## GaScO$_{3}$ (#8), neutral Ga antisite on the Sc site ($\mathrm{Ga_{Sc}}$) (6-fold site), 30-atom supercell, referenced to the pure elements
r²SCAN results
E$_{f}$: 4.57 eV

## theophrastite (H$_{2}$NiO$_{2}$), isolated sheet, thickness of 2 layers
HSE06 results
magnetic moment: 0.40 μ_B/atom

## Li$_{2}$IrReO$_{6}$ (#148)
PBE results
lattice parameter along the a axis: 5.134 Å
unit-cell parameter c: 13.33 Å

## Sr2ZrSnO6 (I4/m), Na substituting for Sr, 1 in 6
PBEsol results
remark: doubtful: the moment doesn't fit the electron count, so bands are partly filled on this k-mesh
total magnetic moment per cell: 0.765 μB
max. atomic spin moment m$_{s}$: 0.063 μB

## ordered HfMo$_{0.5}$W$_{0.5}$O$_{5}$ (#8)
PBE results
remark: doubtful: it includes the strain energy of another functional's geometry
ΔH$_{mix}$ relative to HfWO$_{5}$ (Pm) and HfMoO$_{5}$ (Pm): 1.320 meV/atom

## ordered AlP$_{0.75}$Sb$_{0.25}$ (#25)
PBE results
remark: doubtful
static k value: 11.5

## CuAl (R-3m)
r²SCAN results
formation energy: -0.12 eV atom⁻¹
measured: CuAl (C2/m): formation enthalpy -9.8 kcal/mol (298 K)

## ordered W$_{0.5}$Mo$_{0.5}$S$_{0.5}$Te$_{1.5}$ (#12), isolated sheet, 1L nanosheet
rVV10 results
cleavage energy: 0.46 J m⁻²